r2SCAN run on LiTmSn [P63mc] finished: mean atomic volume = 22.2 Å³ per atom